Within HSE06 hybrid DFT, Bi at the Y position in bixbyite Y$_{2}$O$_{3}$ (charge -3, spin 1/2, on the Y site with 6 O at a mean 2.28 Å, about C1 symmetry, nucleus: O with 3 Y at 2.13 to 2.37 Å and 1 Bi at 2.41 Å, 2.41 Å from the atom with the most spin) (remark: this charge is never the stable one) is found to have a ¹⁷O isotropic hyperfine coupling constant of -21.2 MHz, a ¹⁷O anisotropic HFCC A$_{aniso}$ (A∥ = A$_{iso}$ + 2A_aniso) of -9.64 MHz, an oxygen-17 quadrupole coupling constant (QCC) of -2.53 MHz, an electric field gradient asymmetry parameter of 0.45, a site spin magnetisation (Voronoi-cell integration) of 0.078 electrons and a spin-up minus spin-down s occupation in the atom's PAW sphere of 0.003 electrons.

Within HSE06 hybrid DFT, Si at the Al position next to Ti at the Al position in wurtzite AlN (space group P6$_{3}$mc, #186) (charge 0, spin 1, about C1 symmetry, nucleus: Ti with 4 N at 2.06 to 2.18 Å, part of the defect and with the most spin) (remark: transition-metal guests' couplings missed their lab check; the orbital term is left out, and may be large) is found to have an axial component of the ⁴⁷Ti hyperfine tensor, (A∥ − a$_{iso}$)/2 of -3.46 MHz.

Magnesium atoms randomly occupying tungsten lattice sites in W (space group Im-3m, #229) (12.0 defects per 100 lattice sites) was studied in GGA-PBEsol, where its typical d$_{NN}$(Mg–Mg) equals 2.92 Å, its typical separation of Mg from its nearest W neighbour equals 2.75 Å and its typical d$_{NN}$(W–W) equals 2.67 Å.

SiH3CH3 adsorbed on Si-terminated PtSi(011) (axes b < a < c) precovered with 4.4 PF3 per nm² (periodic surface cell of 1.58 square nanometres) was studied in optB88-vdW//rev-vdW-DF2 (remark: the same calculation in rev-vdW-DF2 missed its lab check on clean surfaces; the layer rearranges into a lower form than its reference; the search may have missed a lower arrangement of the layer), where its adsorption energy E$_{ads}$ (negative = bound) equals -0.47 eV and its E$_{ads}$ − E$_{ads}$(clean surface), positive if weaker equals -0.09 eV.